Simulation summary

Ru1 Si1 (Pm-3m), random distribution of interstitial oxygen, 11.8 per 100 lattice sites by LDA on PBEsol geometries (remark: many defects may have changed form on relaxing; a cell changed shape, which a film might not allow) → density of states at the Fermi level 0.25 states/(eV atom)
amorphous InGaZnO4 (a-InGaZnO4), O atom (bonded to 3 In; 2.67 Å from the defect) at an O vacancy (charge 0; the missing O was bonded to 2 In and 2 Zn; nearest metals In at 1.7 Å, Zn at 1.8 Å, In at 2.4 Å, Ga at 3.0 Å and Zn at 3.5 Å) by HSE06 on r2SCAN geometries (remark: such values missed their lab check; a learned potential made the glass; includes a lasting rearrangement of the glass) → quadrupole coupling C_Q of ¹⁷O 3.97 MHz
gaseous GaF3, name: gallium trifluoride by ωB97X-D3(BJ) → harmonic wavenumber (mode 1 of 6 in ascending order) 183 cm-1, harmonic wavenumber (mode 2 of 6 in ascending order) 186 cm-1, harmonic wavenumber (mode 3 of 6 in ascending order) 205 cm-1, harmonic wavenumber (mode 4 of 6 in ascending order) 673 cm-1, harmonic wavenumber (mode 5 of 6 in ascending order) 753 cm-1, harmonic wavenumber (mode 6 of 6 in ascending order) 754 cm-1
reaction Co(CH2CHCH2)* → Co* + CH2CHCH2* on Co/Si-terminated CoSi(100) precovered with 15.4 Si per nm², 1.17 nm² cell by r2SCAN+rVV10//rev-vdW-DF2 (remark: the same calculation in rev-vdW-DF2 missed its lab check on clean surfaces' barriers; the surface itself rearranges; the layer rearranges into a higher form than its reference, and a lower one may exist; the energy of spin polarization is rev-vdW-DF2's; the slab's lower magnetic state isn't used) → activation barrier from the adsorbed reactant 1.02 eV, reverse activation barrier from the separately adsorbed products 2.42 eV
a-SiO2 (4.1 OH/nm²), reaction [C4H11O2Si]* + Mo(CO)6 → [C4H11O2Si]Mo(CO)5* + CO at a full inhibitor layer of butyltrihydroxysilane (bound by Si(nBu)(OH)3 + H* → SiC4H11O2* + H2O; 2.8 per nm²), 1.45 nm² cell by r2SCAN+rVV10 (remark: not checked against measurements; one patch of a glass that a learned potential made; the slab has a lower form) → reaction energy (from the separated reactants to the adsorbed products) 0.33 eV
interstitial O inside the layer in free-standing monolayer BiOCl by HSE06 (remark: the same atoms are lower as another defect; not checked against measurements) → formation energy when neutral (from O2 gas) 2.27 eV
monoclinic HfO2(001) on amorphous SiO2, O atom (bonded to 4 Hf at 2.13 to 2.26 Å; 3.3 Å from the defect's centre; 5.1 Å into the monoclinic HfO2 from the interface) at interstitial H (charge +1; 4.8 Å into the monoclinic HfO2 from the interface) in a stack by PBEsol ΔSCF on HSE06 geometries (remark: atoms' shifts narrowly missed their lab check; one small model of the interface) → core-level O 1s binding-energy shift (relative to the mean line inside the monoclinic HfO2 without the defect) 0.42 eV, initial-state part of the O 1s shift (relative to the mean line inside the monoclinic HfO2 without the defect) 0.43 eV, final-state (screening) part of the O 1s shift (relative to the mean line inside the monoclinic HfO2 without the defect) -0.01 eV
amorphous InGaZnO_x (In/Ga/Zn molar ratio 1/3/6), Zn atom (bonded to 4 O at 1.94 to 2.06 Å), defect-free, quenched sample 1 by r2SCAN with semicore states (remark: such values missed their lab check; a learned potential made the glass) → quadrupole coupling C_Q of ⁶⁷Zn -20.0 MHz
clean (001) surface of monoclinic HfO2, ordered monolayer of the amine C12H27N (R-NH2 → RNH2*, R = dodecyl), 3.79 molecules per nm², 1 per cell by r2SCAN+rVV10 on rev-vdW-DF2 geometries (remark: this kind of calculation missed its lab check; such changes were mostly too negative) → change in work function on coating (the step in the vacuum level, with no band bending) -2.51 eV
SiH(GeH3)2-H + HF (Si-H cleavage in water, SiGe cluster model), 3 further explicit waters, etchant at 1 mol/L, associative path by ωB97M-V/C-PCM//B3LYP-D4 (remark: this method missed its lab check; the change with temperature is unreliable) → log10 of the Eyring rate per bond in s⁻¹ (80 °C, 1 mol/L of etchant) -3.1
amorphous SiO2 on an amorphous InGaZnO4 substrate, O vacancy with added 2 H (charge +4; 0.8 Å into the amorphous SiO2 from the interface; nearest its centre are H at 1.4 Å, H at 1.6 Å and O at 1.8 Å) in a stack by PBEsol on HSE06 geometries (remark: atoms' shifts narrowly missed their lab check; one small model of the interface; includes a wider rearrangement of the stack; the passivant doesn't stay bonded at the defect) → initial-state Zn 2p binding-energy shift caused by the defect (one atom 4.3 Å from the defect's centre) 1.12 eV
elementary step CH3CO* + O* → CH2CO* + OH* on W(110) by RPBE//rev-vdW-DF2 (remark: not checked against measurements) → reaction energy (each species adsorbed separately) 1.16 eV